DFT results

Q: What does r2SCAN give for trigonal Sr3S2Se (space group P-3m1, #164)?
A: The bulk modulus B is 50 GPa.